{"formula": "InGaZnO4 in the amorphous state", "case": "O atom (of a hydroxyl; neighbours Ga at 1.98 Å (which has 5 O), In at 2.14 Å (6 O); H at 0.988 Å; 0.99 Å from the defect) at interstitial H (charge -1; as a hydroxyl; nearest metals Ga at 2.5 Å, In at 2.6 Å, Zn at 2.8 Å, Zn at 2.9 Å and In at 3.1 Å)", "xc": "LAK on r²SCAN geometries", "remark": "such values missed their lab check; a learned potential made the glass; it may ionize in a larger cell; metals trap two of the electrons, and in HSE06 such forms are almost never as stable as charge +1", "quadrupole coupling C_Q of ¹⁷O [MHz]": 5.97, "field-gradient asymmetry η": 0.80}